Computed values

Within r²SCAN+rVV10, polar Pca2₁ HfO2 containing Ba on 6.25% of cation sites together with compensating O-site vacancies on 3.12% of O sites ((001) film at 0% biaxial strain, one quasi-random Hf30Ba2O62 cell, uniform polarization reversal with oxygen crossing the cation planes, through Pbcm) is found to have a transition-state volume per cation of 33.31 Å^3 and a computed E_g (at the transition state) of 4.05 eV.
The recoil ejection of GeCl from the surface of Si0.5Ge0.5(100)-(2×1):H, one H per dimer atom, with an Cl areal density of 6.5 nm⁻² replacing H (kick along the outward normal to the group GeCl as a whole, which has 2 Ge-Ge and 1 Ge-Si bonds to the surface and whose Ge lies 2.05 Å below the highest atom, 1.22 nm² cell at 0 K, one trajectory after a recoil of 7.012 eV) was studied in r²SCAN molecular dynamics, where its magnetisation integrated within the GeCl group's atomic spheres at t = 171.88 fs equals 0.00 μ_B and its magnetisation integrated within the GeCl group's atomic spheres at t = 215.6 fs equals 0.29 μ_B.
The reaction Si-C + HBr → Si-Br + H-C of one molecule with one Si-C bond in Si40O40N18C10H14 model of amorphous SiOCN with 11 at.% hydrogen (at one 1.86 Å bond picked as typical, with the attacked Si bonded to 2 O, 1 N and 1 C, and the leaving C to 2 H and 2 Si at angles of 109°, 110° and 112° to the bond) was studied in r²SCAN+rVV10 (remark: this method missed its lab check on reaction energies; the glass is a bond-switching model), where its Δ_rG at 25 °C and gas partial pressures of 1 bar each equals 0.53 eV, its Δ_rG at 400 °C and gas partial pressures of 1 bar each equals 1.10 eV and its Δ_rG at 900 °C and gas partial pressures of 1 bar each equals 1.84 eV.
The Be_C-Be_C associate in diamond (C) (charge +1, spin 1/2, about Cs symmetry, nucleus: C with 4 C at 1.54 to 1.56 Å, 2.46 Å from the atom with the most spin) was studied in hybrid DFT (HSE06), where its principal ¹³C hyperfine coupling constant of smallest magnitude equals 8.21 MHz, its ¹³C hyperfine principal value A_2 (intermediate in magnitude) equals 8.68 MHz, its principal ¹³C hyperfine coupling constant of largest magnitude equals 19.7 MHz and its core-polarization correction to the ¹³C Fermi-contact hyperfine coupling equals -3.86 MHz.
Within r²SCAN+rVV10, MeOH adsorbed on bare monoclinic ZrO2(001) (coverage 0.93 per nm², reacted: split into CH3O (on Zr) and H (on O), 1 O-H bond opened) (remark: the surface is metastable, as it has a lower form; other products may be lower) is found to have a reaction energy for chemisorption from the gas, with reaction at the surface (negative = exothermic) of -2.44 eV.
Within r²SCAN with HSE06 band edges, Ir_Mg in rutile MgF2 (in the growth that favours it most, with chemical potentials relative to the elements of 0 eV for Ir and -7.32 eV for Mg) (remark: an unsure finite-size correction; not checked against measurements) is found to have a defect formation energy of the +3 charge state for E_F at the valence band edge of -4.74 eV, a defect formation energy of the +2 charge state for E_F at the valence band edge of -4.93 eV and a defect formation energy of the -3 charge state for E_F at the valence band edge of 27.89 eV.
The band of the antisymmetric N-C stretch of CH3 bonded to N (mixed with the rock of CH3 bonded to N; one mode per cell) at the reacting site after the step O-Hf(C5H5)(NMe2)2* → O-HfH(C5H5)(NMe2)* + MeN=CH2 (earlier: HfCp(NMe2)3 binds at O-H and loses NMe2 as HNMe2) on SiO2(101) (α-cristobalite, 4.9 single silanols/nm²) (1.6 nm² cell) was studied in r²SCAN+rVV10 (remark: the product may have lower forms), where its average length of the bonds undergoing the stretching vibration equals 1.450 Å, its k_∥ (Cartesian, interatomic, along the bond) equals 20.3 eV/Å² and its contrib. of named motion to band equals 72 %.
Within DFT (r2SCAN), substitutional P on the Si site with added H near the Si3N4/Si(001) interface (9.3 Å into the Si from interface 1) (remark: one site in one model; shallow levels aren't counted; the passivant doesn't stay bonded at the defect; its depth differs with its charge) is found to have a q(E_F = E_VBM), Si of 1 e and a defect charge state with the Fermi level at the Si conduction band edge of 0.00 e.
An O atom (bonded to 3 Ga and 1 Zn; to 2 Ga and 1 Zn without the defect; 3.54 Å from the defect) at an O vacancy holding one H (charge -1; as H on metal; the missing O was bonded to 1 Ga and 3 Zn; nearest metals Zn at 1.7 Å, Zn at 1.9 Å, Ga at 2.2 Å, Zn at 2.6 Å and Ga at 3.2 Å) in amorphous gallium zinc oxide with an atomic Ga:Zn ratio of 1:1 was studied in DFT (r2SCAN) (remark: such values missed their lab check; a learned potential made the glass; metals trap two of the electrons), where its ¹⁷O quadrupolar coupling constant C_Q equals 2.87 MHz and its quadrupolar asymmetry parameter η_Q equals 0.43.
Within r²SCAN on HSE06 geometries, the Ti_Mg-N_O associate in B1 MgO (charge +2, spin 1/2, about C2v symmetry, nucleus: O with 1 Ti at 1.98 Å and 5 Mg at 2.14 to 2.28 Å, 2.81 Å from the atom with the most spin, mean of 4 alike) is found to have a nuclear quadrupole coupling constant of ¹⁷O of -0.77 MHz and a Voronoi spin population of the atom of 0.021 electrons.
An O atom (bonded to 2 In and 2 Zn; 2.49 Å from the defect) at an O vacancy with one H 4.1 Å away (charge -1; as H on metal; the missing O was bonded to 2 In and 2 Zn; the metals nearest to the vacant site are Zn at 1.6 Å, In at 1.8 Å, In at 2.5 Å, In at 3.1 Å and Zn at 3.3 Å) in amorphous In-Zn oxide (In:Zn = 1:1) was studied in LAK on r²SCAN geometries (remark: such values missed their lab check; a learned potential made the glass; metals trap two of the electrons, and in HSE06 such forms are almost never as stable as charge +1), where its ¹⁷O quadrupolar coupling constant C_Q equals -2.45 MHz.
Within PBEsol (partly with r²SCAN force constants) + T-matrix, Cr_Sn in rutile SnO2 (space group #136) (neutral, 2 unpaired electrons) (remark: not checked against measurements; leaves out scattering by the defect's spin or reorientation; sensitive to a small gap between the defect's levels) is found to have a lowest resonant phonon-scattering frequency, sharp or broad, from the scattering phase shifts of 3.9 THz.
Within HISS, the F-decorated V_N near the interface between Si3N4 and the polar Al0.25Ga0.75N surfaces (1.2 Å into the amorphous Si3N4 from interface 1, the metal face, (0001), of Al0.25Ga0.75N against Si3N4) (remark: one site in one model; the same calculation in HSE06 missed its lab check) is found to have a +2/0 CTL relative to the Al0.25Ga0.75N VBM of 2.93 eV.
Within r²SCAN+rVV10//rev-vdW-DF2, the reaction Al(CH3CH(CH2)CH3)3* → Al(CH3CH(CH2)CH3)2* + CH3CH(CH2)CH3* on Al-terminated RuAl(100) precovered with 1.2 dmbd per nm² (1.61 nm² cell, dmbd: 2,3-dimethylbutadiene) (remark: the same calculation in rev-vdW-DF2 missed its lab check on clean surfaces' barriers) is found to have a transition-state energy relative to the adsorbed reactant of 1.15 eV.
Within rev-vdW-DF2, H abstraction from H2O* to give OH* and H* on Ru(10-15) bearing 1.8 PhEt per nm² (1.69 nm² cell, PhEt: ethylbenzene) (remark: this method missed its lab check on clean surfaces' barriers; any barrier to entering the layer is left out) is found to have a transition-state energy relative to the gas-phase reactant of 0.06 eV.
Within optB86b-vdW on r²SCAN geometries, In_N in Ta5N6 (space group #193) (remark: not checked against measurements) is found to have a dissolution energy of In with bulk In and N2 as reference states of 5.98 eV.